Q: What does r2SCAN give for Sr2CdO2Cl2 (No. 12)?
A: The nearest-neighbour bond length d(Cd–O) is 2.02 Å, the nearest-neighbour bond length d(Sr–O) is 2.40 Å and the nearest-neighbour bond length d(Cd–Cl) is 3.05 Å.

Task: estimate the r2SCAN result for W2Cr3B4 (No. 14).
Answer: minimum B–B interatomic distance 1.83 Å, nearest-neighbour bond length d(Cr–B) 2.12 Å and nearest-neighbour bond length d(W–B) 2.29 Å